Calculated properties

According to PBE, Na2 Pt1 (Cmcm) (under +1.5% of biaxial strain in the (10-10) plane) (remark: doubtful) has a unit-cell parameter b of 8.525 angstrom.